Simulation summary

SrBaSbCl (R3m) by DFT (PBEsol) => cell volume per atom 36 Å3/atom
Al₅N₂P₂As (Imm2) by DFT (PBEsol) (remark: without LO-TO splitting) => maximum zone-center phonon frequency (no LO-TO splitting) 601 1/cm
L10 AuCu (P4/mmm), -2.4% uniaxial strain along [001] by revTPSS (remark: doubtful) => mean carrier speed at the Fermi energy 9.540 10⁵ m/s
cubic perovskite CsYbCl3 (Pm-3m) by DFT (PBEsol) (remark: doubtful) => average high-frequency dielectric constant 2.916, isotropically averaged refractive index n(λ → ∞) 1.708
InYCu (P6₃/mmc) by HISS => density of electronic states g(E) within roughly 0.2 eV on either side of the Fermi level 0.388 states/eV per atom, Voigt–Reuss–Hill shear modulus 45.41 GPa, E_Hill 112.8 GPa, Hill-averaged Poisson ratio 0.242, polycrystalline P-wave velocity 4.434 km s⁻¹, polycrystalline shear wave velocity 2.588 km s⁻¹
SnSb2O6 (C2/c) by HISS+SOC => theoretical bandgap energy 1.2 eV
MoLiNa₂F₆ (Fm-3m) by r2SCAN meta-GGA => cell volume per atom 13 Å3/atom
Ag₅Ti (P-62m), keeping the ScAg₅ lattice by DFT (PBEsol) => ρ0λ along c 11.38 10⁻¹⁶ Ω m²
SnCs₂Cl₂I₂ (I4/mmm), (100)-plane biaxial strain: -0.8% by DFT (PBEsol) => strain energy per atom 0.678 meV per atom, mean in-plane normal stress in the tension-positive convention -0.298 GPa
ZnPtRhMn (F-43m) by r2SCAN meta-GGA => ΔHf -0.6 eV/atom
IrZrLiGe (F-43m) by DFT (PBEsol) => ΔHf -0.8 eV/atom
B₂NP (Pmc2₁), (100)-plane biaxial strain: -3.6% by GFN1-xTB (tight binding) => strain energy per atom 47.66 meV per atom, mean in-plane normal stress in the tension-positive convention -25.39 GPa
Ag₂BaSiSeS₃ (Cm) by PET-OMat-S+D3(BJ) (machine-learned potential) => maximum zone-centre vibrational frequency of the computational cell 510.5 1/cm, ΔH_mix relative to BaAg₂SiSe₄ (I-42m) and BaAg₂SiS₄ (I-42m) 3.767 meV per atom
WVN (P31m) by r2SCAN meta-GGA => ΔHf -0.6 eV/atom
Cd₂CaBa₇ (P1) by r2SCAN meta-GGA => ΔHf -0.1 eV/atom
AgMg3Zn2 (Amm2) by HISS => theoretical bandgap energy 0.0 eV
Al₄Co₆VMn (I4/mmm) by PET-OMat-S (machine-learned potential) => polycrystalline shear wave velocity 3.826 km s⁻¹, elastic-constant Debye temperature TD 557.6 K
Pt₃SnZrSe₁₀ (P3m1) by optB88-vdW => density of electronic states g(E) within roughly 0.4 eV on either side of the Fermi level 0.186 states/eV per atom
AlPdMo₃Ti₃ (R3) by PET-MAD-S 1.6 (machine-learned potential) => C44 91.13 GPa, Hill-averaged Poisson ratio 0.289, polycrystalline P-wave velocity 6.107 km s⁻¹, polycrystalline shear wave velocity 3.325 km s⁻¹, elastic-constant Debye temperature TD 443.1 K
GaNaFr₂Cl₅F (I4mm), sheared by +5.4% between the [110] and [001] axes by PET-MAD-S 1.6 (machine-learned potential) => strain energy per atom 3.833 meV per atom, shear stress 0.904 GPa
YPtP2 (I-4m2) by DFT (PBEsol) => frequency of the lowest Γ-point optical mode (negative values denote imaginary frequencies) 110.1 1/cm, e-ph resistivity at 300 K (I ∥ ab) 27.70 μΩ-cm, e-ph resistivity at 300 K (I ∥ c) 24.04 μΩ-cm, e-ph coupling constant 0.511, electron mean free path at 300 K 7.007 nm
Ni₃CoFe₂ (P2/m), keeping the Fe₂CoPt₃ lattice by DFT (PBEsol) => density of electronic states g(E) within roughly 0.2 eV on either side of the Fermi level 0.982 states/eV per atom, spin polarization near the Fermi level -64.99 %, maximum spin magnetic moment on a single atom 2.926 μ_B
TlNaI₂ (R3m) by PET-MAD-S 1.6 (machine-learned potential) (remark: without LO-TO splitting) => maximum zone-center phonon frequency (no LO-TO splitting) 121 1/cm
ScCaBa₂Sb₂ (P-4m2) by HSE06 hybrid DFT => compression modulus 25 GPa
In2AlGaN3As (Cm) by r2SCAN meta-GGA => ΔHf -0.3 eV/atom
ZnCdMg₂Se₂S₂ (C2) by PET-MAD-S 1.6 (machine-learned potential) => ΔHf -1.2 eV/atom
InCu₂Ba₂ (Immm) by DFT (PBEsol) => ΔHf -0.1 eV/atom
MoP (Cmcm) by r²SCAN+rVV10 => ΔHf -0.4 eV/atom
Ni₂CoPt₆Cd₃ (C2/m) by DFT-LDA => net magnetization 0.3 μB/atom
GeCl₂ (P2₁2₁2₁) by HSE06 hybrid DFT => theoretical bandgap energy 3.3 eV
LiLuRuH6 (F-43m) by PET-OMAD-S (machine-learned potential) => ΔHf -0.5 eV/atom
ZnMg4Se2Te3 (I-4m2) by r2SCAN meta-GGA => ΔHf -1.1 eV/atom